We ran r2SCAN+rVV10 on ZnO:In with compensating cation vacancies, layered hexagonal with the layers fixed flat, cation-site fractions 8.33% In and 4.17% vacant (zero stress, one Zn<sub>42</sub>In<sub>4</sub>O<sub>48</sub> special quasirandom structure (SQS)) (remark: not checked against measurements) and found that its relative energy with respect to the wurtzite phase is 65.4 meV per formula unit.

We ran ωB97M-V//ωB97X-D3(BJ) on the gas-phase dissociative ionization e⁻ + NbF4(NHtBu) → NbF4⁺ + NHtBu + 2 e⁻ (remark: not checked against measurements) and found that its reaction threshold energy from thermochemistry at 0 K is 11.52 eV.

When an ordered monolayer of the sulfonic acid C8H18O3S (R-SO3H → RSO3* + ½ H2, R = octyl) on bare Ir(111) substrate (Γ = 4.49 molecules nm⁻², 2/cell) is calculated with optB88-vdW on rev-vdW-DF2 geometries (remark: not checked against measurements; noisy by about 0.05 eV), the work function of the surface without the monolayer is 5.77 eV.

When CH<sub>3</sub>CHCH<sub>2</sub>(ads) on (Al,Co)-terminated CoAl(110) with AlCl(ads) already present at 6.6 nm⁻² (0.91 nm² surface supercell) is calculated with RPBE//rev-vdW-DF2 (remark: the same calculation in rev-vdW-DF2 missed its lab check on clean surfaces), the chemisorption or physisorption energy (negative if bound) is 1.00 eV and the change in adsorption energy relative to the clean surface (positive = weaker binding) is 1.44 eV.

When a Sb substitutional on Ta in TaC (Fm-3m) is calculated with PBEsol on r2SCAN geometries (remark: not checked against measurements), the dissolution energy of Sb with elemental bulk Sb and Ta as reference states is 6.23 eV.

When C interstitial near SiO<sub>2</sub> on polar-face 4H-SiC (4H-SiC(000-1)/a-SiO<sub>2</sub>, C face, interface 2, 4.5 Å into a-SiO<sub>2</sub>, with 1 O + 1 Si nearest neighbours in charge state +2 and 1 O + 2 Si in charge state -2) is calculated with DFT (r2SCAN) (remark: one site in one model; includes a wider rearrangement of the stack; its rebonding leaves an atom further out short of a bond; involves a charge that breaks a bond of the interface's own; not converged with the cell's size; the same calculation in HSE06 missed its lab check), the position of the 0/-1 charge transition level relative to the valence-band maximum of 4H-SiC is 2.44 eV.

When the reaction CH3* + H* → CH4(g) (recombinative desorption) at two bonded surface atoms (Ga-CH3 and N-H) on GaN(10-10), otherwise clean, with a single Mg in the closest top site of the same kind not bonded to the site (surface cell area 1.32 nm²) is calculated with r2SCAN+rVV10, the transition-state interatomic distance of the C–H bond made in the reaction is 1.38 angstrom, the R(Ga-C) in the transition-state geometry, bond broken is 2.22 angstrom, the R(N-H) in the transition-state geometry, bond broken is 1.43 angstrom and the lower bound on ν<sub>imag</sub> at the transition state is 1523 cm⁻¹.

When the splitting of the Ge-Ge bond by HF under aqueous conditions in the Ge(GeH<sub>3</sub>)(OH)<sub>2</sub>-GeH<sub>3</sub> cluster representing germanium (1 further explicit water, etchant at 1 mol/L, an alternative to the lowest path found, direct path with no adduct) is calculated with ωB97M-V/SMD//B3LYP-D4 (remark: this method missed its lab check; ωB97M-V's barriers for Ge and SiGe are far above those from measured etch rates), the free energy of activation ΔG<sub>act</sub> (25 °C, max. rise from reactants or any prior minimum) is 194.6 kJ/mol.

When an O atom (bonded to 3 In and 1 Ga; 2.85 Å from the defect) at interstitial H (charge -1; as H on metal; nearest metals In at 1.8 Å, In at 2.0 Å, Ga at 2.7 Å, In at 3.5 Å and In at 3.6 Å) in amorphous ternary oxide containing indium and gallium in a mole ratio of 2 to 1 is calculated with LAK on r2SCAN geometries (remark: such values missed their lab check; a learned potential made the glass; usually not the lowest form at this charge; includes a lasting rearrangement of the glass), the electric quadrupole coupling constant C_Q of the O-17 nucleus is -3.09 MHz.

We ran PBEsol on HSE06 geometries on a C substitutional on O neighboring a W substitutional on Hf in baddeleyite-type HfO<sub>2</sub> (charge +1, spin 1/2, on the O site with 4 Hf at a mean 2.20 Å, about C1 symmetry, nucleus: W with 6 O at 1.89 to 2.25 Å and 1 C at 1.91 Å, part of the defect, 1.91 Å from the atom with the most spin) (remark: this charge is never the stable one) and found that its spin density integrated over the atom's Voronoi cell is 0.007 electrons.

When C-doped InP (F-43m, 3.1×10²⁰ cm⁻³, 1.56% of In sites substituted) (periodic array of neutral dopants, undoped r2SCAN+rVV10 lattice, site symmetry 3m, no SOC) is calculated with DFT (r2SCAN) (remark: not checked against measurements; another form is close in energy, and other methods may prefer it; other states lie between the host-like edges), the calculated minimum filled-to-empty band gap E<sub>gap</sub> of the doped material across the Brillouin-zone sampling points is 0.570 eV.

When an In substitutional on Ga neighboring a Li substitutional on Ga in wurtzite GaN (charge -1, spin 1/2, about Cs symmetry, nucleus: Ga with 4 N at 1.88 to 1.97 Å, 3.85 Å from the atom with the most spin, mean of 2 alike) is calculated with hybrid DFT (HSE06), the ⁶⁹Ga quadrupolar coupling constant C<sub>Q</sub> is -20.2 MHz, the EFG asymmetry parameter η is 0.06, the spin density integrated over the atom's Voronoi cell is -0.001 electrons, the p contribution to the site's PAW-sphere spin magnetisation is -0.001 electrons and the d-orbital spin population in the atom's PAW sphere is 0.001 electrons.